When orthorhombic CdHg3S3Te [Pmn2_1] is calculated with Stillinger-Weber (force field), the polycrystalline transverse sound velocity is 1.823 km/s and the Debye temperature derived from elastic moduli is 202.7 K.

When trigonal HgSnSe [P3m1] is calculated with r²SCAN, the K_0 is 24 GPa.